Computed values

Calculations on the LuFeNO(1 1 0) surface (space group P4/mmm) (4.6 Å film) with TM yield a WF of 2.89 eV.
Calculations on the Hf$_2$ZrIrN(1 1 0) surface (space group Cmcm) (9.3 Å film) with DFT-r2SCAN yield a WF of 3.53 eV.
Calculations on the HfNb$_2$Mo$_8$(0 0 1) surface (space group C2/m) (20.6 Å film) with DFT-r2SCAN yield a WF of 3.70 eV.
Calculations on the AgCuSn(1 1 0) surface (space group F$\bar{4}$3m) (10.7 Å film) with HSE12s yield a WF of 4.44 eV.
Calculations on the orthorhombic RuB$_2$(1 0 0) surface (5.7 Å film) with DFT-PBEsol yield a WF of 5.14 eV.
With DFT-PBEsol, we obtain for the HfPdNiAl(11$\bar{2}$0) surface (space group P$\bar{6}$m2) (10.4 Å film) a WF of 4.48 eV.
With DFT-HSE06, we obtain for the NbMn$_2$ Laves phase(10$\bar{1}$0) surface (8.2 Å film) a WF of 4.13 eV.
With v2-sregTM, we obtain for the Sr$_2$Ag(1 0 1) surface (space group I4/mcm) (15.8 Å film) a WF of 2.64 eV.
Calculations on a (110) thin film of Fe$_3$PtNi$_2$ (about 7 Å thick (on the ordered crystal's own axes), with W for the outermost Fe) with HISS (remark: doubtful) yield a WF of 4.78 eV.
With optB88-vdW, we obtain for the ZrTaSi(1 0 0) surface (space group P4/nmm) (7.6 Å film) a WF of 4.25 eV.
Calculations on a (10$\bar{1}$1) thin film of Au$_3$SnBi$_3$ (about 14 Å thick (on the ordered crystal's own axes), with Pb for the outermost Bi) with HSEsol yield a WF of 3.80 eV.
With DFT-r2SCAN, we obtain for the YScAu$_2$Ga$_2$(11$\bar{2}$0) surface (space group P$\bar{3}$m1) (4.4 Å film) a WF of 4.10 eV.
Calculations on a neutral tantalum vacancy (V$_{Ta}$) (site 1 of 3) in a sheet of Ta$_3$WSe$_8$ (36-atom cell) with MS-PBEl yield a WF of 5.33 eV.
With HSE12s+SOC, we obtain for a (100) film of Sc2Pt2Ga (about 8 Å thick (on the ordered crystal's own axes), with Sn for the outermost Ga) a WF of 4.33 eV.
Calculations on the VCr$_3$(0 0 1) surface (space group Cmcm) (4.0 Å film) with optPBE-vdW yield a WF of 4.73 eV.
With DFT (LDA), we obtain for the HfNb$_2$Mo(1 1 0) surface (space group P4/mmm) (4.6 Å film) a WF of 4.53 eV.
With DFT-r2SCAN, we obtain for the NiCuAl(1 1 0) surface (space group I4mm) (8.2 Å film) a WF of 4.90 eV.
With DFT-PBEsol, we obtain for the CaCuAl(1 0 0) surface (space group Pnma) (14.0 Å film) a WF of 3.93 eV.
With DFT-r2SCAN, we obtain for the (11-20) surface of Zr3N2 (space group R3m) (8.0 Å film) a WF of 3.26 eV.
With DFT (LDA), we obtain for the (010) surface of Mn2Ag2AlS6 (space group C2/m) (5.1 Å film) a WF of 5.36 eV.
With DFT-PBEsol, we obtain for the Mg$_6$AgAl(1 0 0) surface (space group I4/mmm) (11.2 Å film) a WF of 3.74 eV.
Calculations on the ScPtAl(0 0 1) surface (space group Pnma) (7.5 Å film) with DFT-r2SCAN yield a WF of 3.63 eV.
With r2SCAN+SOC, we obtain for the SnGe(0001) surface (space group P6$_3$/mmc) (14.1 Å film, hydrogen-capped) a WF of 4.37 eV.
Calculations on the (100) surface of Co2PtNi3Al6 (space group P2/m) (12.2 Å film) with DFT-PBEsol yield a WF of 4.83 eV.